formula & functional & remark & result \\
\hline
monolayer SrFI stacked on monolayer MoO$_3$ & r2SCAN+rVV10 with HSE06 band edges & unreliable, as it has next to no gap & electron barrier from the lower sheet into the upper 4.74 eV \\
Hf(10-10)/Ba$_2$ZrS$_4$(001) & r2SCAN+rVV10 & this method failed a lab check: work of separation & work of separation 1.81 J/m² \\